First-principles data

Q: What does HSE06 give for a complex of Si-site Mg and a C monovacancy in 4H-SiC (P63mc, no. 186) (4H polytype, charge +1, spin 1/2, on the hexagonal site of Si and the quasi-cubic site of C, about C1 symmetry, nucleus: C with 4 Si at 1.88 to 1.89 Å, 2.91 Å from the atom with the most spin, the 3rd highest in isotropic coupling's size of 3 such)?
A: The smallest-magnitude principal value of the ¹³C hyperfine tensor is 5.67 MHz, the intermediate-magnitude principal value of the ¹³C hyperfine tensor is 5.93 MHz, the ¹³C hyperfine principal value Azz (largest in magnitude) is 23.7 MHz and the core-polarization correction to the ¹³C Fermi-contact hyperfine coupling is -6.40 MHz.